Calculated properties

NbNiTe$_5$ (space group Cmcm, orthorhombic), nanosheet, number of layers: 1 by DFT-r2SCAN -> density of states within about 0.2 eV of the Fermi level 0.276 states/eV per atom
BaGe$_3$Pd (space group I4mm, tetragonal), (100) surface plane, 4.5 Å thin film by r²SCAN+SOC -> density of states within about 0.2 eV of the Fermi level 0.602 states/eV per atom
MgSc$_4$Y$_5$ (space group P4/mmm, tetragonal) by SG4 -> density of states within about 0.2 eV of the Fermi level 1.642 states/eV per atom
AlBaGeZn$_2$ (space group I4mm, tetragonal), (100) surface plane, 13.3 Å thin film by DFT-HSE06 -> density of states within about 0.2 eV of the Fermi level 0.315 states/eV per atom